Task: estimate the DFT (r2SCAN) result for the Cd₂UO₅ (100) surface in #15 (terminated by O over Cd, from the bulk band edges).
Answer: electron affinity 4.28 eV

Q: What does DFT (r2SCAN) give for the (100) surface of arsenopyrite-type RuSbTe in P21/c (ending in Te over Ru, from the bulk band edges)?
A: The electron affinity is 4.75 eV.

Q: What does hybrid DFT (HSE06) give for the (30-1) surface of HgCdTe2 in Cm (ending in half a plane of HgCdTe2 over HgCdTe2, from the bulk band edges)?
A: The electron affinity is 4.87 eV.

Task: estimate the DFT (r2SCAN) result for the CuBC₄N₄ (211) surface in #215 (terminated by N over C (out of 3 C) and N, from the bulk band edges).
Answer: electron affinity 4.11 eV

Q: What does r2SCAN+U give for the MgFeF₄ (110) surface in #65 (terminated by F over Fe, from the bulk band edges)?
A: The electron affinity is 3.44 eV.

Q: What does r2SCAN+rVV10 give for the NaOH (110) surface in #11 (terminated by H over NaO, from the bulk band edges)?
A: The electron affinity is -0.15 eV.

Q: What does DFT (r2SCAN) give for a (011) slab of BaVO₂(AsO₄) in #14 (terminated by O over O and BaAs, from the bulk band edges)?
A: The electron affinity is 4.42 eV.

Q: What does DFT (r2SCAN) give for the (11-20) surface of Be3N2 in P63/mmc (ending in Be3N2 over Be3N2, from the bulk band edges)?
A: The electron affinity is 1.69 eV.

Q: What does DFT (r2SCAN) give for the KSrPO₄ (001) surface in #62 (terminated by Sr over 2 O, from the bulk band edges)?
A: The electron affinity is -1.19 eV.

Task: estimate the hybrid DFT (HSE06) result for the (100) surface of half-Heusler TiCoAs in F-43m (ending in half a plane of Co over TiAs, from the bulk band edges).
Answer: electron affinity 2.66 eV

Task: estimate the r2SCAN+rVV10 result for the ordered In₀.₇₅Al₀.₂₅Sb (100) surface in #215 (terminated by a half-occupied layer of In over 2 Sb, from the bulk band edges).
Answer: electron affinity 3.99 eV

Q: What does hybrid DFT (HSE06) give for the (101) surface of C3H6KO7P in P212121 (ending in H (out of KH) over H (out of HC), HO2 (out of KHO3), KO (out of KHO3), O, C (out of HC), P, C, H, K (out of KH) and H, from the bulk band edges)?
A: The electron affinity is -0.11 eV.

Q: What does DFT (r2SCAN) give for the CrVO4-type InVO₄ (010) surface (terminated by a half-occupied layer of In over 2 O, from the bulk band edges)?
A: The electron affinity is 5.61 eV.

Task: estimate the r2SCAN+rVV10 result for the (100) surface of HgZn3Se4 in Pmn21 (ending in HgZnSe2 over Se, from the bulk band edges).
Answer: electron affinity 4.58 eV

Task: estimate the hybrid DFT (HSE06) result for the (10-11) surface of SrAg2S2 in P-3m1 (ending in Ag over S, from the bulk band edges).
Answer: electron affinity 3.25 eV

Task: estimate the hybrid DFT (HSE06) result for the rock-salt MgSe (210) surface (terminated by MgSe over MgSe, from the bulk band edges).
Answer: electron affinity 3.09 eV